Calculated properties

PBEsol run on Σ53 (950)[001] symmetric tilt grain boundary in bcc Mo (remark: the same calculation in r2SCAN missed its lab check) finished: γ_GB = 2.163 J/m²
r²SCAN run on the Σ3 (22-1)/(001)[1-10] asymmetric tilt grain boundary in bcc W (remark: this method missed its lab check) finished: γ_GB = 1.792 J/m², excess volume divided by interface area, δV = 0.19 Å
r²SCAN run on the asymmetric 19.1° tilt grain boundary about [111], (-1 5 -4)/(-1 2 -1) in fcc Rh (remark: not checked against measurements) finished: γ_GB = 1.62 J/m²
RPBE run on symmetric Σ17 (223) [11̄0] tilt grain boundary in face-centered cubic iridium (remark: the same calculation in r2SCAN missed its lab check) finished: γ_GB = 1.282 J/m²